Simulation summary

Tl2VF4 [I4/mmm] by r²SCAN+U → formation energy -2.40 eV/atom